compound, symmetry, theory, enthalpy of formation [eV/atom]
Ti6Cd2P, P-62m, PET-OMat-S (machine-learned potential), -0.30